DFT results

Formula & Symmetry & System & Theory & Result \\
\hline
Cd5Ge3O8 & Cm & - & HSE03 & theoretical VBM–CBM gap 0.63 eV \\
ordered Cd$_{0.4}$Zn$_{0.6}$S & R3m, No. 160 & (11$\bar{2}$0)-plane biaxial strain: -1% & Stillinger-Weber (force field) & energy difference ΔE with respect to the unstrained lattice 2.071 meV/atom; mean biaxial stress (tension positive) -1.556 GPa \\